YScS₃ (Pnma, #62), (100) facet, terminated by 2 S, with Y beneath, from the bulk band edges by HSE => electron affinity 3.6 eV
Li2Mn(SO4)2 (P21/c), (011) surface, ending in O over Li, O, S and O, from the bulk band edges by r²SCAN+U => electron affinity 2.0 eV
HgCdTe2 (P-4m2), (100) surface, ending in half a plane of HgTe over CdTe, from the bulk band edges by r²SCAN+rVV10 => electron affinity 5.0 eV
Na₆CoSe₄ (P6₃mc, #186), (112̄0) facet, terminated by Na (out of NaSe), with Se (out of NaSe) and Na beneath, from the bulk band edges by HSE => electron affinity 1.4 eV
cobalt(II,III) sulfide (Fd3̄m, #227), (311) facet, terminated by 2 S (out of 3 S), with S beneath, from the bulk band edges by r²SCAN => electron affinity 5.1 eV
MnCr₂Se₄ (C2/m, #12), (110) facet, Se-terminated, with Cr beneath, from the bulk band edges by HSE => electron affinity 4.6 eV
YScN₂ (P4/mmm, #123), (001) facet, YN-terminated, with ScN beneath, from the bulk band edges by r²SCAN => electron affinity 2.2 eV
ZnFeF₄ (Cmmm, #65), (110) facet, F-terminated, with Fe beneath, from the bulk band edges by r²SCAN+U => electron affinity 3.9 eV